DFT results

vdW-DF-cx run on Ge4SSeTe2 in Fmm2 finished: enthalpy of formation = -0.21 eV per atom
EAM (force field) run on Cu7Ag in P2/m finished: arithmetic mean of the Voigt and Reuss shear moduli = 21.63 GPa, Young's modulus (Voigt–Reuss–Hill average) = 60.57 GPa, Poisson's ratio (Voigt–Reuss–Hill average) = 0.400, isotropic aggregate VP = 3.797 km s⁻¹, vt (polycrystal) = 1.551 km s⁻¹, Debye temperature from elastic constants = 223.7 K
PBEsol run on Sn4Co3 in C2/m, no spin finished: atomic volume = 17.2 A^3/atom
r2SCAN run on TiSc2Mg2 in I4/mmm finished: atomic volume = 22.1 A^3/atom